{"formula": "Tl2MoO2S2", "sg": "C2/c", "xc": "HSE06", "formation energy per atom [eV/atom]": -1.03}
{"formula": "MgBeZn2S4", "sg": "R3m", "xc": "r2SCAN", "formation energy per atom [eV/atom]": -1.17}
{"formula": "GaCdCuS3", "sg": "Cm, No. 8", "xc": "SCAN", "remark": "doubtful: it includes the strain energy of another functional's geometry", "formation energy per atom [eV/atom]": -0.69}
{"formula": "In3CuSb2S2", "sg": "P-4m2, No. 115", "xc": "LDA", "formation energy per atom [eV/atom]": -0.26}
{"formula": "InSbS3", "sg": "Cmc2_1, No. 36", "xc": "HSE06+D3(BJ)", "formation energy per atom [eV/atom]": -0.55}
{"formula": "Cd4PbS4Se", "sg": "R3m", "xc": "r2SCAN", "formation energy per atom [eV/atom]": -0.72}
{"formula": "Zn4SSe2Te", "sg": "R3m, No. 160", "xc": "TM", "remark": "doubtful: it includes the strain energy of another functional's geometry", "formation energy per atom [eV/atom]": -0.36}
{"formula": "V4CN", "sg": "P-3m1, No. 164", "xc": "BEEF-vdW", "formation energy per atom [eV/atom]": -0.67}
{"formula": "Ca2BN2I", "sg": "R-3m, No. 166", "xc": "PET-OMAD-S (machine-learned potential)", "formation energy per atom [eV/atom]": -1.39}
{"formula": "SnCdPb2Te4", "sg": "R3m, No. 160", "xc": "PET-OMat-S (machine-learned potential)", "formation energy per atom [eV/atom]": -0.35}
{"formula": "LuLa3S4TeSe", "sg": "P1, No. 1", "xc": "PET-OMAD-S (machine-learned potential)", "formation energy per atom [eV/atom]": -1.84}
{"formula": "AlSiTe", "sg": "R-3m, No. 166", "xc": "r2SCAN+rVV10", "formation energy per atom [eV/atom]": -0.29}